With r²SCAN+U, we obtain for hexagonal Cs2MnO6W (space group P-6m2) a ρ_calc of 5.44 g/cm3 and a ΔE vs. competing phases of 169 meV atom⁻¹.
Calculations on monoclinic BaBr5Cs3 (space group C2/c) with r²SCAN+rVV10 yield a ρ_calc of 3.95 g/cm3, a ΔE vs. competing phases of 63 meV atom⁻¹ and a cohesive energy E_c of 3.48 eV/atom.